formula  space group  system  method  remark  result  expt.
I-copper tungsten sulfide  -  2D sheet, 2 layers  HSE03  -  VBM depth below vacuum 6.30 eV  -
Al3GaTe2SeS  P3m1  -  r2SCAN+rVV10  -  direction-averaged hole mass m_h (harmonic mean) 0.290 mₑ  -
2H-silicon carbide(10-10) slab  -  8.0 Å film, hydrogen-capped  HSE06@PBE  -  computed minimum direct energy gap 4.220 eV  bulk SiC (3C, F-43m): smallest direct gap = 6.0 eV (298 K)
Si3CGe2  P3m1  neutral Si-on-C antisite, 24-atom cell, from the pure elements  GGA-PBE  doubtful: it includes the strain energy of another functional's geometry  defect formation enthalpy ΔH_f -1.66 eV  -
Mo2PAs3  Cm, No. 8  Si substituting for As (Si_As) (site 1 of 3), 5.56% Si  r2SCAN meta-GGA  -  density of electronic states g(E) within roughly 0.4 eV on either side of the Fermi level 0.299 states/eV per atom  -
TiPBr  P3m1, No. 156  2D sheet, 1 layer  r2SCAN+D3(BJ)  doubtful  VBM depth below vacuum 5.75 eV  -
zinc blende boron antimonide  -  Si substituting for B (Si_B), 1 in 16  r2SCAN meta-GGA  -  computed largest gap near E_F 0.507 eV; computed highest occupied to lowest unoccupied eigenvalue gap 0.000 eV  -
In2GaAs2Sb  Imm2, No. 44  -  GGA-PBEsol  doubtful: it includes the strain energy of another functional's geometry  heat of formation -0.17 eV/atom  -
Hf2Ni8As3P  Amm2, No. 38  -  PET-OMat-S (machine-learned potential)  -  bulk modulus K 177 GPa  -
cesium germanium iodide  R3m, No. 160  neutral Ge-site vacancy (V_Ge), 45-atom cell, from the pure elements  r2SCAN+rVV10  doubtful: it includes the strain energy of another functional's geometry  defect formation enthalpy ΔH_f 1.25 eV  -
Hf2ZrN4  Fd-3m  -  PET-MAD-S 1.6 (machine-learned potential)  -  Hf3N4–Zr3N4 mixing energy (Fd-3m endmembers as reference) -12.61 meV/atom; VRH Poisson's ratio 0.306; aggregate compressional wave velocity V_P 6.285 km/s; polycrystalline transverse sound velocity 3.324 km/s; elastic-constant Debye temperature T_D 467.9 K  -
Y6FeCu3  P-6, No. 174  -  GGA-PBEsol  -  calculated density 5.718 g cm⁻³; ⟨d_NN⟩ 2.774 Å; unit-cell parameter a 7.464 Å; lattice parameter c 4.694 Å; average bond length from Cu to its 2 closest atoms 2.541 Å; average bond length from Fe to its 2 closest atoms 2.881 Å  -
MgMnRh4O8  F-43m, No. 216  -  optB88-vdW  -  total magnetic moment per atom 0.36 μB per atom  -
TaWS4  Cm  neutral Ta interstitial, 36-atom cell  optB88-vdW  -  density of electronic states g(E) within roughly 0.4 eV on either side of the Fermi level 0.132 states/eV per atom  -
ZnSnBr6  -  Al substituting for Sn (Al_Sn) in a sheet, 1 in 4  PBE+D3(BJ)  doubtful: it includes the strain energy of another functional's geometry  ΔE_sub -0.40 eV  -
silver chloride  -  thin film exposing the (001) face, about 11 Å thick, with Na for the outermost Ag  PBE+D3  -  VBM depth below vacuum 4.82 eV  -